Calculated properties

Formula & Space group & Case & Method & Remark & Result \\
\hline
trigonal Ga$_3$PAsSb(11-20) slab & P3m1 & 6.1 Å thick layer & DFT (LDA) & doubtful: it includes the strain energy of another functional's geometry & surface energy per unit area 0.75 J m-2 \\
cubic Ga$_2$PdLi & Fm-3m & neutral vacant lithium site, 32-atom simulation cell & DFT-PBE & - & density of electronic states g(E) within roughly 0.4 eV on either side of the Fermi level 0.245 states/eV per atom \\